First-principles data

According to HSE06, a thin (100)-oriented layer of FeGe2MnY (approximately 8 Å thick, with Cu on the outermost Mn sites) has a near-Fermi-level density of states (DOS, window half-width ≈ 0.2 eV) of 0.339 states/eV per atom, an electron spin polarization in an energy window around EF of -30.59 % and a largest local spin magnetic moment μ_spin of 3.587 μ_B.